DFT results

reaction [Hf(C2H3O2)(OH)3(H2O)2] + C2H4O2 ⇌ [Hf(C2H3O2)2(OH)2(H2O)2] + H2O in aqueous solution, ligand, in any protonation state: acetate by ωB97M-V/C-PCM//B3LYP-D4 with no outer waters (remark: not checked against measurements, and ωB97M-V/SMD's mean absolute error on binding constants is 8.1 log units) → log10(Keq) at T = 25 °C 3.1
amorphous In-Ga-Zn oxide (In:Ga:Zn = 4:2:3), In atom (bonded to 5 O; 3.74 Å from the defect) at interstitial H (charge -1; as a hydroxyl; nearest metals Zn at 2.5 Å, In at 2.5 Å, In at 2.5 Å, In at 2.7 Å and Zn at 2.9 Å) by HSE06 on r²SCAN geometries (remark: such values missed their lab check, which had only other elements; a learned potential made the glass; it may ionize in a larger cell; metals trap two of the electrons, and in HSE06 such forms are almost never as stable as charge +1) → ¹¹⁵In nuclear quadrupole coupling constant (C_Q) 239 MHz
reaction Rh(cyclo[CH2CHCHCHCHCH])(MeCp)* → Rh(MeCp)* + cyclo[CH2CHCHCHCHCH]* on Rh(211) by harmonic transition-state theory on r²SCAN+rVV10//rev-vdW-DF2 (remark: the same calculation in rev-vdW-DF2 missed its lab check on barriers; a bond is so stretched that an adsorbate may be little more than its pieces; the slab's lower magnetic state isn't used) → log10(k1/s⁻¹), forward step, T = 200 °C 8.4, log10(k1/s⁻¹), forward step, T = 300 °C 9.2, log10(k1/s⁻¹), forward step, T = 400 °C 9.8
unsupported (100) thin film of polar orthorhombic HfO2 (space group Pmn21) with a thickness of 3 metal-atom layers, indexed on a 3.4 × 5.1 × 3.8 Å cell, bare by one-shot HSE06 on r²SCAN+rVV10 orbitals and geometries (remark: not checked against measurements; it may have no barrier to the lower form; only metastable) → surface energy σ (mean of both faces) 2.0 J/m^2, ΔE_tot w.r.t. the bulk P21/c phase 1752.5 meV per cation
β-Si3N4(0001) with 6.0 NH2 and 6.0 NH per nm², reaction N-HfCl(NH2)2* + NH3 → N-Hf(NH2)3* + HCl (co-reactant's ligand exchange; following N-H* + HfCl4 → N-HfCl3* + HCl and then N-HfCl3* + NH3 → N-HfCl2(NH2)* + HCl and then N-HfCl2(NH2)* + NH3 → N-HfCl(NH2)2* + HCl; the grafted Hf is bonded to one N and three NH2 of the surface), 1.50 nm² cell by r²SCAN+rVV10 → ΔE_ZPE of the intrinsic activation barrier (adsorbed state → TS) 0.02 eV, ZPE(TS) − ZPE(separated reactants) 0.09 eV, ZPE correction to the adsorption energy of the unreacted adsorbed state 0.07 eV, ZPE(separated products) − ZPE(separated reactants) -0.10 eV
alpha-quartz SiO2 (P3_221), Pd_Si center by r²SCAN with HSE06 band edges (remark: a charge may not be stable; the carriers may be the host's own) → highest stable charge state 2 e
clean (100) surface of aluminum, recoil ejection of Al from the surface, kick along the outward normal to the Al atom, which has 8 Al-Al bonds to the surface and is outermost, 1.27 nm² cell at 0 K by PBEsol on r²SCAN geometries (remark: the same calculation in r2SCAN missed its lab check on differences between elements' cohesive energies) → unrelaxed removal energy of neutral Al (all atoms fixed) 4.42 eV
ytterbium-doped wurtzite GaN (16.7% of cation sites), stress-free, one quasi-random Ga40Yb8N48 cell by PBEsol (remark: not checked against measurements) → thickness coupling coefficient kt² 5.0 %
a 5-layer stack of BN in Ab Ca Ac Ca Ac stacking, sites lettered from the bottom, anions in capitals by optB86b-vdW (remark: not checked against measurements) → vertical distance between the adjacent surface atomic planes of layers 1 and 2, counted from the bottom 3.255 angstrom, vertical distance between the adjacent surface atomic planes of layers 2 and 3, counted from the bottom 3.259 angstrom, vertical distance between the adjacent surface atomic planes of layers 3 and 4, counted from the bottom 3.259 angstrom, vertical distance between the adjacent surface atomic planes of layers 4 and 5, counted from the bottom 3.270 angstrom
amorphous In-Ga mixed oxide with a molar In-to-Ga ratio of 1:2, O atom (bonded to 3 Ga; 3.10 Å from the defect) at an O vacancy (charge +2; the missing O was bonded to 1 In and 2 Ga; nearest metals Ga at 1.7 Å, Ga at 1.9 Å, In at 2.2 Å, In at 3.2 Å and Ga at 3.5 Å) by r2SCAN (remark: such values missed their lab check; a learned potential made the glass) → ¹⁷O quadrupolar coupling constant C_Q 5.82 MHz, asymmetry parameter η of the electric field gradient tensor 0.41
aluminum- and titanium-doped Pca2_1 HfO2 with the two dopants on 6.25% and 3.12% of the cation sites respectively and 1.56% of the O sites vacant for charge compensation, stress-free, one quasi-random Hf29Al2TiO63 cell, uniform polarization reversal through the tetragonal structure by PBEsol (remark: not checked against measurements; the tetragonal structure is distorted) → barrier height for polarization switching 69.0 meV per formula unit, energy of the switched state relative to the initial state, with the dopant sites unchanged 39.5 meV per formula unit, spontaneous polarisation along c, taken as half the switched charge 46.3 μC cm⁻²
adsorbate-free Mo(110), C atom (bonded to 3 H and C) of intact adsorbed SiMe3(OEt), coverage 0.89 per nm² by RPBE ΔSCF on r²SCAN+rVV10 geometries (remark: not checked against measurements) → core-level C 1s binding-energy shift (relative to C bonded to 3 H and C in gaseous SiMe3(OEt), after adding the adsorbate-free surface's work function) -0.83 eV
AlWB MAB phase, r2SCAN structure, axes c < a < b by r²SCAN+SOC + Boltzmann transport with a constant relaxation time (remark: the same calculation in r2SCAN missed its lab check on Hall coefficients for a constant mean free path; a component's sign depends on the scattering that is assumed; so anisotropic that a polycrystal's value can lie far from the mean) → initial slope dρ_H/dB of the ordinary Hall resistivity for B ∥ a at 295 K (negative if electron-like) -9.34 ×10⁻¹⁰ m³/C, ordinary RH at 295 K (H ∥ b, low-field limit, negative if electron-like) -0.970 ×10⁻¹⁰ m³/C, ordinary part of the weak-field Hall coefficient at 295 K for H//c (RH < 0 if electron-like) -6.40 ×10⁻¹⁰ m³/C, ordinary ⟨RH⟩ (295 K, B → 0, orientation average) -5.57 ×10⁻¹⁰ m³/C
vanadium–rubidium neutral-atom pair in isolation, lowest electronic state found, relative to the separate atoms by scalar-relativistic Hartree-Fock (remark: not checked against measurements) → two-body interaction energy at 1.2 Å separation 61.04 eV, two-body interaction energy at 1.3 Å separation 42.59 eV, two-body interaction energy at 1.4 Å separation 30.13 eV, two-body interaction energy at 1.5 Å separation 21.41 eV, two-body interaction energy at 1.6 Å separation 15.35 eV, two-body interaction energy at 1.8 Å separation 8.266 eV
a shorted capacitor of wurtzite Al0.67Sc0.33N (0001) between Pt(111) electrodes, 6 cation planes thick, ordered alloy with zigzag chains of the rarer cation, fcc Pt strained to fit the film, abrupt single-domain model, at the interface that the polarization points toward by r²SCAN+rVV10 (remark: not checked against measurements) → 2D density of Al(film)···Pt(electrode) close contacts 7.2 per nm², minimum d(Al–Pt) across the interface (film Al, electrode Pt) 2.54 angstrom, mean contact distance d(Al_film–Pt_electrode) 2.54 angstrom, 2D density of Sc(film)···Pt(electrode) close contacts 14.5 per nm², minimum d(Sc–Pt) across the interface (film Sc, electrode Pt) 2.70 angstrom, mean contact distance d(Sc_film–Pt_electrode) 3.13 angstrom
AlN(10-10), with one OH on each top Al and one H on each top N, after replacing 2.2 OH per nm² by F, 0.93 nm² cell by r²SCAN+rVV10 (remark: the starting surface has a lower form) → ΔV_vac relative to the unmodified surface, referenced to the bulk-like potential in the slab interior 0.47 eV
Y2Ni2Sn (Immm), r2SCAN structure, axes a < b < c by r²SCAN+SOC → specific Sharvin conductance, (111) plane 0.473 ×10¹⁵ S/m²
bare Si(100) in the p(2×2) buckled-dimer reconstruction relative to OH-terminated amorphous Al2O3 (7.2 groups/nm²), initial uptake of GeCl4 with no inhibitor, precursor at 10 Pa by transition-state theory on r²SCAN+rVV10 (no better than guessing on published processes) (remark: this method missed its lab check on sticking probabilities; first steps on ideal surfaces, not a film's selectivity; one patch of a glass that a learned potential made; the slab has a lower form; this approach missed its lab check on selectivity; uptake on bare Si may be too low) → base-10 logarithm of the relative uptake rate on bare silicon versus Al2O3 at 400 °C -1.1, base-10 logarithm of the relative uptake rate on bare silicon versus Al2O3 at 500 °C -0.9, base-10 logarithm of the relative uptake rate on bare silicon versus Al2O3 at 600 °C -0.6
L12 TaIr3 (Pm-3m) by PBEsol (remark: not checked against measurements) → squared intraband plasma frequency in energy units, ħ²ω_p² 29.1 eV²
H3O⁺-mediated Ta–O bond hydrolysis in TaO(OH)2–OTaO(OH)2 (Ta2O5 cluster model) in aqueous solution, 6 further explicit waters, etchant at 1 mol/L, hydrolysis by ωB97M-V/SMD//B3LYP-D4 (remark: this method missed its lab check; includes the metal's uptake of water; the metal may hold too few waters; forms with a further bridge, which can be much lower, were left out) → free energy of the pre-reaction complex with respect to the isolated reactants at 25 °C -117.2 kJ/mol, G(TS) − ΣG(isolated reactants) for Ta–O bond cleavage at 25 °C -12.9 kJ/mol, Gibbs free energy change from the separated reactants to the product complex at 25 °C -65.5 kJ/mol
clean ruthenium (0001) surface, H2O adsorbed on a full inhibitor layer of hexamethyldisilazane (bound by SiMe3(NHSiMe3) → Si2C6H18N* + ½ H2; 1.9 per nm²), 1.57 nm² cell by transition-state theory on rev-vdW-DF2//r²SCAN+rVV10 (remark: r2SCAN+rVV10 missed its lab check on layers' densities and losses) → log10 k_des (k_des in s⁻¹) for desorption of the intact molecule at 150 °C 12.3
the gas-phase ion-pair formation e⁻ + Ir(OAc)3 → Ir(OAc)2⁺ + OAc⁻ + e⁻ by ωB97M-V//ωB97X-D3(BJ) (remark: not checked against measurements) → thermochemical threshold at 0 K 8.20 eV
AlSc (Pm-3m), Al_Sc center by RPBE + dilute-defect thermodynamics (remark: not checked against measurements) → apparent defect formation energy at 300 °C, stoichiometric composition 1.04 eV, apparent defect formation energy at 300 °C, 0.2 at.% excess Al 0.00 eV, apparent defect formation energy at 300 °C, 0.2 at.% excess Sc 1.73 eV
PH3(ads) on Mo3Si(110) with Si termination by rev-vdW-DF2 (remark: this method missed its lab check on binding energies) → Gibbs free energy change on adsorption (harmonic) at 200 °C and 10 Pa -0.11 eV, Gibbs free energy change on adsorption (harmonic) at 300 °C and 10 Pa 0.13 eV, Gibbs free energy change on adsorption (harmonic) at 400 °C and 10 Pa 0.36 eV
pristine wurtzite ZnO(10-10), surface Zn atom (bonded to 3 O, and to N of the adsorbate; 0.2 Å above the adsorbate-free surface's top heavy atom) beside the adsorbed product of the step SiMe3(NMe2) → SiMe3* + NMe2*, coverage 0.75 per nm² by r²SCAN ΔSCF on r²SCAN+rVV10 geometries (remark: its lab check passed, but had no case like this; the product may have lower forms) → Zn 2p3/2 BE shift from the substrate signal 0.80 eV, Zn 2p3/2 CLS in the initial-state approximation, relative to the substrate peak 0.77 eV, final-state component of the Zn 2p3/2 CLS (referenced to the substrate line) 0.03 eV
OsSi (Pm-3m), r2SCAN structure by LAK → specific Sharvin conductance, (001) plane 0.430 ×10¹⁵ S/m², specific Sharvin conductance, (110) plane 0.454 ×10¹⁵ S/m², specific Sharvin conductance, (111) plane 0.466 ×10¹⁵ S/m²
interstitial O in amorphous InGaZnO4 of low density (5.24 g/cm³), at a site where it rests at charge 0 as a peroxide ion, with O bonded to Ga at 1.99 Å, In at 2.21 Å, and O bonded to Zn at 2.07 Å, In at 2.25 Å, Zn at 2.29 Å, Fermi level at the conduction band minimum, against ½O2 by r2SCAN (remark: a learned potential made the glass; not checked against measurements, and a related check on crystals missed; one site in one model; includes a lasting rearrangement of the glass) → defect formation energy E^f[X^q] for q = -2 -1.29 eV
gaseous C6F6⁺, doublet, cation of: hexafluorobenzene by ωB97X-D3(BJ) → ZPVE 1.414 eV
hydrogenated amorphous silicon carbonitride (SiCN:H) with 39% H (modelled as Si36N22C28H54), reaction Si-CH3 + CH3OH → Si-OCH3 + CH4 of one molecule with one Si-CH3 bond, at one 1.86 Å bond picked for a low product, with the attacked Si bonded to 1 H, 2 N and 1 C, and the leaving C to 3 H and 1 Si at angles of 105°, 107° and 120° to the bond by r²SCAN+rVV10 (remark: the glass is a bond-switching model) → calculated band gap Eg at Γ of the pristine host (no molecule present) 4.08 eV, calculated supercell band gap at Γ with the unreacted molecule nearby 4.06 eV, calculated HOMO–LUMO gap of the transition-state cell at Γ 4.06 eV, calculated Γ–Γ gap of the periodic cell in the product configuration 4.09 eV
polycrystalline C11b MoSi2 interconnect line with a 1 nm nonconducting liner, trench twice as deep as wide, 295 K, diffuse walls, grain length a third of the conductor's width by LAK + a Boltzmann-Landauer line model (remark: not checked against measurements; some of the line model's inputs missed their lab checks; the grain boundaries' resistance may depend on the cell; the grain boundaries' resistance may not be converged) → interconnect line resistance per unit length, trench width 12 nm 53700 Ω/μm
non-crystalline In–Ga–Zn oxide with [In]:[Ga]:[Zn] = 10:1:1, O atom (bonded to 3 In; 2.95 Å from the defect) at an O vacancy (charge 0; the missing O was bonded to 3 In; nearest metals In at 1.4 Å, In at 2.1 Å, In at 2.2 Å, In at 3.2 Å and In at 3.6 Å) by LAK on r²SCAN geometries (remark: such values missed their lab check; a learned potential made the glass) → ¹⁷O quadrupolar coupling constant C_Q 5.18 MHz
an extra Pb atom in amorphous Al2O3, mean over cells' lowest sites by DD-PBE0 on r²SCAN geometries (remark: not checked against measurements; a learned potential made the glass; charge or spin leaves the guest in some cells) → ε(2+/0) − Ev 4.86 eV